| formula | system | functional | remark | result |
|---|---|---|---|---|
| gaseous CH2I⁻ | singlet, anion of: iodomethyl radical | ωB97X-D3(BJ) | - | zero-point vibrational energy 0.599 eV |
| gaseous TaO2Cl⁻ | doublet, anion of: chlorodioxotantalum | ωB97X-D3(BJ) | - | zero-point vibrational energy 0.168 eV |
| gaseous BEt3 | name: triethylborane | ωB97X-D3(BJ) | - | zero-point vibrational energy 5.467 eV |
| gaseous SiCl2(OH)⁺ | singlet, cation of: dichloro(hydroxo)silicon | ωB97X-D3(BJ) | - | zero-point vibrational energy 0.505 eV; min. harmonic vib. freq. 196 1/cm; maximum harmonic vibrational wavenumber 3837 1/cm |
| gaseous Rh(NH3) | name: amminerhodium | ωB97X-D3(BJ) | - | zero-point vibrational energy 1.033 eV; min. harmonic vib. freq. 368 1/cm; maximum harmonic vibrational wavenumber 3609 1/cm |
| gaseous TiFCl2⁺ | singlet, cation of: dichlorofluorotitanium | ωB97X-D3(BJ) | - | zero-point vibrational energy 0.151 eV |
| gaseous BH2(NMe2) | name: (dimethylamino)borane | ωB97X-D3(BJ) | - | zero-point vibrational energy 2.872 eV |
| gaseous TeEt2⁺ | doublet, cation of: diethyltellurium | ωB97X-D3(BJ) | - | zero-point vibrational energy 3.591 eV |
| gaseous SbOCl3⁻ | doublet, anion of: trichlorooxoantimony | ωB97X-D3(BJ) | - | zero-point vibrational energy 0.141 eV; min. harmonic vib. freq. 59 1/cm; maximum harmonic vibrational wavenumber 834 1/cm |
| gaseous AlCl3(OH2)⁻ | doublet, in loosely held pieces, anion of: aquatrichloroaluminium | ωB97X-D3(BJ) | - | zero-point vibrational energy 0.495 eV; min. harmonic vib. freq. 30 1/cm; maximum harmonic vibrational wavenumber 3950 1/cm |
| gaseous Ir(SiH3)(CO)4 | name: tetracarbonyl(silyl)iridium | ωB97X-D3(BJ) | - | zero-point vibrational energy 1.603 eV |
| gaseous CuH(hfac)⁺ | singlet, rearranged, cation of: (hexafluoroacetylacetonato)hydridocopper | ωB97X-D3(BJ) | - | zero-point vibrational energy 2.167 eV |
| gaseous Si(O)HMe | name: hydrido(methyl)oxosilicon | ωB97X-D3(BJ) | - | zero-point vibrational energy 1.308 eV; min. harmonic vib. freq. 85 1/cm; maximum harmonic vibrational wavenumber 3174 1/cm |
| gaseous AlCl3(AsH3)⁺ | doublet, in loosely held pieces, cation of: (arsine)trichloroaluminium | ωB97X-D3(BJ) | DFT may falsely share the charge between the ion's pieces | zero-point vibrational energy 0.794 eV; min. harmonic vib. freq. 32 1/cm; maximum harmonic vibrational wavenumber 2405 1/cm |
| gaseous CoCp(CO)⁻ | doublet, anion of: carbonyl(cyclopentadienyl)cobalt | ωB97X-D3(BJ) | - | zero-point vibrational energy 2.449 eV |
| gaseous HNCO⁻ | doublet, anion of: isocyanic acid | ωB97X-D3(BJ) | the ion is at best metastable | zero-point vibrational energy 0.555 eV |
| gaseous SiCl2(thf)⁺ | doublet, cation of: dichloro(tetrahydrofuran)silicon | ωB97X-D3(BJ) | - | zero-point vibrational energy 3.384 eV |
| gaseous NbO(NH2)2 | name: diamidooxoniobium | ωB97X-D3(BJ) | - | zero-point vibrational energy 1.454 eV; min. harmonic vib. freq. 67 1/cm; maximum harmonic vibrational wavenumber 3655 1/cm |
| gaseous AlEt2⁺ | singlet, cation of: diethylaluminium | ωB97X-D3(BJ) | - | zero-point vibrational energy 3.548 eV |
| gaseous InH(OH)2⁻ | doublet, anion of: hydridodihydroxoindium | ωB97X-D3(BJ) | - | zero-point vibrational energy 0.811 eV; min. harmonic vib. freq. 96 1/cm; maximum harmonic vibrational wavenumber 3896 1/cm |
| gaseous AlCl2(NMe2)⁻ | doublet, anion of: dichloro(dimethylamido)aluminium | ωB97X-D3(BJ) | - | zero-point vibrational energy 2.296 eV |
| gaseous ZnH(NiPr2)⁺ | doublet, cation of: (diisopropylamido)hydridozinc | ωB97X-D3(BJ) | - | zero-point vibrational energy 5.479 eV |
| gaseous TiH3(SH)⁻ | doublet, anion of: trihydrido(sulfanyl)titanium | ωB97X-D3(BJ) | - | zero-point vibrational energy 0.637 eV; min. harmonic vib. freq. 161 1/cm; maximum harmonic vibrational wavenumber 2708 1/cm |
| gaseous GaH(NMe2) | name: (dimethylamido)hydridogallium | ωB97X-D3(BJ) | - | zero-point vibrational energy 2.401 eV |
| gaseous ZrCl3(SMe)⁻ | doublet, anion of: trichloro(methanethiolato)zirconium | ωB97X-D3(BJ) | - | zero-point vibrational energy 1.140 eV |
| gaseous TiCpH⁺ | doublet, cation of: (cyclopentadienyl)hydridotitanium | ωB97X-D3(BJ) | - | zero-point vibrational energy 2.459 eV |
| gaseous ZrF4(PH3)⁺ | doublet, in loosely held pieces, cation of: tetrafluoro(phosphine)zirconium | ωB97X-D3(BJ) | - | zero-point vibrational energy 0.938 eV |
| gaseous CoI(CO)3 | name: tricarbonyliodocobalt | ωB97X-D3(BJ) | a ground state's spin is unsure | zero-point vibrational energy 0.647 eV; min. harmonic vib. freq. 38 1/cm; maximum harmonic vibrational wavenumber 2240 1/cm |
| gaseous WF5(NCO)⁻ | doublet, anion of: pentafluoro(isocyanato)tungsten | ωB97X-D3(BJ) | - | zero-point vibrational energy 0.644 eV |
| gaseous VCl3(SH)⁻ | triplet, anion of: trichloro(sulfanyl)vanadium | ωB97X-D3(BJ) | - | zero-point vibrational energy 0.343 eV; min. harmonic vib. freq. 62 1/cm; maximum harmonic vibrational wavenumber 2729 1/cm |
| gaseous Sb(CF3)2 | name: bis(trifluoromethyl)antimony | ωB97X-D3(BJ) | - | zero-point vibrational energy 0.739 eV |
| gaseous COBr⁺ | singlet, cation of: bromooxocarbon | ωB97X-D3(BJ) | - | zero-point vibrational energy 0.240 eV |